{"formula": "aqueous cleavage of the Si-O bond of the silicon oxynitride cluster model Si(NH2)3-OSiH3 by HF with HCl", "case": "microsolvated by 3 additional H2O, c(preassociated etchant) = 1 mol/L, competing associative path, not the lowest path found", "xc": "PBE0-D3(BJ)/SMD//B3LYP-D4", "remark": "this method missed its lab check", "activation free energy at 25 °C (largest rise from the reactants or any earlier minimum) [kJ mol⁻¹]": 99.7}
{"formula": "hydrogen-terminated germanium (111) surface with a single hydrogen atom on every outermost germanium atom", "case": "ordered monolayer of the alkyne C12H5F17 (Ge-H* + R-C≡CH → Ge-CH=CHR*, R = 1H,1H,2H,2H-perfluorodecyl), areal density 2.89 nm⁻², 2-molecule supercell", "xc": "rev-vdW-DF2", "remark": "this kind of calculation missed its lab check; such tilts were far too large", "average angle between the molecular tails and the surface normal [degrees]": 46}